Calculated properties

DFT (LDA) predicts that lutetium-doped ZrO2 in the polar Pca2_1 phase, Lu on 6.25% of cation sites with compensating V_O on 1.56% of O sites ((001) film at 0% biaxial strain, one quasi-random Zr30Lu2O63 cell, single domain, axis 1 the long one and 3 along the polarization as counted from fluorite) (remark: not checked against measurements) has an elastic constant C11 of 385 GPa, an elastic constant C22 of 384 GPa, an elastic constant C33 of 375 GPa, an elastic constant C23 of 134 GPa, an elastic constant C13 of 131 GPa and an elastic constant C12 of 164 GPa. DFT-PBEsol predicts that wurtzite AlN with Y on 33.3% of the cation sites ((0001) film at +1% biaxial strain, one quasi-random Al32Y16N48 cell, single domain) (remark: not checked against measurements) has an elastic constant C11 of 239 GPa, an elastic constant C12 of 125 GPa, an elastic constant C13 of 116 GPa, an elastic constant C33 of 198 GPa and an elastic constant C44 of 79 GPa. DFT (LDA) gives wurtzite Al0.75Sc0.25N with Hf on 2.08% of the cation sites and C on 2.08% of the anion sites (stress-free, one quasi-random Al35Sc12HfCN47 cell, single domain) (remark: not checked against measurements) an elastic constant C11 of 323 GPa, an elastic constant C12 of 157 GPa, an elastic constant C13 of 137 GPa, an elastic constant C33 of 215 GPa and an elastic constant C44 of 103 GPa. DFT (LDA) gives wurtzite Al0.75Sc0.25N with 16.7% La on the cation sublattice ((0001) film at 0% biaxial strain, one quasi-random Al28Sc12La8N48 cell, single domain) (remark: not checked against measurements) an elastic constant C11 of 218 GPa, an elastic constant C12 of 135 GPa, an elastic constant C13 of 121 GPa, an elastic constant C33 of 202 GPa and an elastic constant C44 of 62 GPa. DFT (r2SCAN) predicts that strontium-doped Hf0.5Zr0.5O2 in the polar Pca2_1 phase, Sr on 3.12% of cation sites with compensating V_O on 1.56% of O sites ((001) film at -2% biaxial strain, one quasi-random Zr16Hf15SrO63 cell, single domain, axis 1 the long one and 3 along the polarization as counted from fluorite) (remark: not checked against measurements) has an elastic constant C11 of 426 GPa, an elastic constant C22 of 381 GPa, an elastic constant C33 of 404 GPa, an elastic constant C23 of 141 GPa, an elastic constant C13 of 134 GPa and an elastic constant C12 of 185 GPa. DFT (r2SCAN) gives polar orthorhombic (Pca21) ZrO2 with Se on 1.56% of the anion sites (stress-free, Zr32O63Se cell, single domain, axis 1 the long one and 3 along the polarization as counted from fluorite) (remark: not checked against measurements) an elastic constant C11 of 339 GPa, an elastic constant C22 of 365 GPa, an elastic constant C33 of 357 GPa, an elastic constant C23 of 121 GPa, an elastic constant C13 of 95 GPa and an elastic constant C12 of 134 GPa. DFT (LDA) predicts that polar orthorhombic (Pca21) Hf0.5Zr0.5O2 with La on 6.25% of the cation sites, Si on 3.12% of the cation sites and compensating vacancies on 1.56% of the O sites (stress-free, one quasi-random Zr15Hf14La2SiO63 cell, single domain, axis 1 the long one and 3 along the polarization as counted from fluorite) (remark: not checked against measurements) has an elastic constant C11 of 345 GPa, an elastic constant C22 of 350 GPa, an elastic constant C33 of 350 GPa, an elastic constant C23 of 130 GPa, an elastic constant C13 of 130 GPa and an elastic constant C12 of 140 GPa. DFT-PBEsol gives Pca2₁ HfO2 ((111) film at 0% biaxial strain, single domain, axis 1 the long one and 3 along the polarization as counted from fluorite) (remark: not checked against measurements) an elastic constant C11 of 395 GPa, an elastic constant C22 of 400 GPa, an elastic constant C33 of 390 GPa, an elastic constant C23 of 132 GPa, an elastic constant C13 of 120 GPa and an elastic constant C12 of 155 GPa.